DFT results

formula & case & functional & remark & surface stress perpendicular to the 7.14 Å cell edge (tensile positive) [N/m] \\
\hline
free-standing (111) slab of polar orthorhombic (Pca21) Hf$_{0.5}$Zr$_{0.5}$O$_{2}$ with 5 cation layers & polar along c, Hf and Zr ordered in alternate layers, positive face with 4 adsorbed H$_{2}$O minus 1 H⁺, negative face with 4 adsorbed H$_{2}$O plus 1 H⁺, all per 45 Å² & r2SCAN+rVV10 & not checked against measurements & 0.74 \\